diamond (C), aluminum–vacancy pair, charge -1, spin 1, about D3d symmetry, nucleus: C with 4 C at 1.54 to 1.55 Å, 2.46 Å from the atom with the most spin, mean of 6 alike by DD-PBE0 on HSE06 geometries → carbon-13 contact hyperfine coupling 4.89 MHz, b(¹³C) (where A∥ = a + 2b) 1.09 MHz, ∫(ρ↑ − ρ↓) dV over the atom's Voronoi cell 0.015 electrons
4H-SiC (P63mc, No. 186), vanadium on the silicon site paired with germanium on the silicon site, 4H polytype, charge 0, spin 1/2, on the hexagonal site of Si and the quasi-cubic site of Si, about Cs symmetry, nucleus: C with 2 Si at 1.86 Å, 1 Ge at 1.96 Å and 1 V at 1.98 Å, 1.98 Å from the atom with the most spin by PBEsol on HSE06 geometries → carbon-13 contact hyperfine coupling -16.9 MHz, b(¹³C) (where A∥ = a + 2b) -1.19 MHz, ∫(ρ↑ − ρ↓) dV over the atom's Voronoi cell -0.001 electrons